crystal; case; functional; remark; shortest bond length O-Mo (to the surface) [Å]; longest bond length O-Mo (to the surface) [Å]; height above the adsorbate-free surface's top heavy atom [Å]
bare Mo(110) surface; "O atom (bonded to 3 Mo of the surface; one of 2 alike) of reacted RuO4 (split into ORu (on Mo) and 3 × O (on Mo)), coverage = 0.89/nm2"; r2SCAN+rVV10; other products may be lower; 2.00; 2.08; 1.3